Compound  Case  Functional  Remark  Effective coordination number of Ce  Mean bond length of Ce [Å]
tetragonal (P42/nmc) ZrO2 with Ce on 12.5% of the cation sites  clamped to the polar phase's (111) plane at +2% biaxial strain, in its own lowest orientation, one quasi-random Zr28Ce4O64 cell  r2SCAN+rVV10  the tetragonal cell is distorted, and is tetragonal only on average  7.4  2.304